DFT results

* a-InGaZnO4 cooled at a rate of 3 × 10¹² K/s, Zn atom (bonded to 5 O; 2.26 Å from the defect) at an O vacancy holding one H (charge -1; as H on metal; the missing O was bonded to 1 In, 1 Ga and 2 Zn; nearest metals Ga at 1.2 Å, Ga at 1.7 Å, Ga at 2.8 Å, Zn at 3.0 Å and In at 3.3 Å): HSE06 on r²SCAN geometries (remark: such values missed their lab check; a learned potential made the glass; it may ionize in a larger cell; metals trap two of the electrons, and in HSE06 such forms are almost never as stable as charge +1; the sign means little, as η is near 1) ⁶⁷Zn NQCC (C_Q) -18.9 MHz